DFT results

Q: What does DD-PBE0 on HSE06 geometries give for B on Mg's site next to Ti on Mg's site in MgO (Fm-3m) (charge 0, spin 3/2, about C1 symmetry, nucleus: Ti with 6 O at 2.08 to 2.26 Å, part of the defect and with the most spin) (remark: transition-metal guests' couplings missed their lab check; a state with opposed spins is lower; the ground state is unsure; the orbital term is left out, and may be large)?
A: The axial component of the ⁴⁷Ti hyperfine tensor, (A∥ − a_iso)/2 is -5.11 MHz.

Task: estimate the DD-PBE0 on HSE06 geometries result for substitutional Mo on the Ti site in tetragonal SrTiO3 (charge 0, spin 1, about C4h symmetry, nucleus: Ti with 6 O at 1.93 to 2.00 Å, 3.93 Å from the atom with the most spin, mean of 4 alike) (remark: hardly checked against measurements for such a metal; some of the distortion may be the host's own; the orbital term is left out, and may be large).
Answer: axial component of the ⁴⁷Ti hyperfine tensor, (A∥ − a_iso)/2 0.32 MHz

Task: estimate the PBEsol on HSE06 geometries result for a pair made of substitutional F on the O site and substitutional F on the O site in rutile TiO2 (charge 0, spin 1, about C2 symmetry, nucleus: Ti with 6 O at 2.00 to 2.03 Å, with the most spin, mean of 2 alike) (remark: hardly checked against measurements for such a metal; the orbital term is left out, and may be large).
Answer: axial component of the ⁴⁷Ti hyperfine tensor, (A∥ − a_iso)/2 3.14 MHz

Task: estimate the r2SCAN on HSE06 geometries result for a pair made of substitutional F on the O site and substitutional Ti on the Hf site in hafnium zirconium oxide HfZrO4 (Pc) (polar orthorhombic phase, Hf and Zr in alternate (001) planes, charge -1, spin 1, on the O site with 2 Hf and 1 Zr at a mean 2.11 Å, about C1 symmetry, nucleus: Ti with 6 O at 2.16 to 2.40 Å and 1 F at 2.19 Å, part of the defect and with the most spin) (remark: transition-metal guests' couplings missed their lab check; the orbital term is left out, and may be large; in a test radical the isotropic part was over 25% off the all-electron value).
Answer: axial component of the ⁴⁷Ti hyperfine tensor, (A∥ − a_iso)/2 -2.20 MHz